crystal  symmetry  functional  formation energy [eV atom⁻¹]
Rh-Ag compound Rh4Ag5  I4/mmm  PBEsol  0.29